formula	symmetry	method	result
CrV2O4	P4122, #91	r2SCAN+U	enthalpy of formation -2.34 eV atom⁻¹
ThSbF	P4/nmm, #129	r²SCAN	ρ 9.11 g/cm³; ΔE vs. competing phases 175 meV atom⁻¹; cohesive energy (E_coh) 5.42 eV atom⁻¹; DOS at E_F 0.09 per eV per atom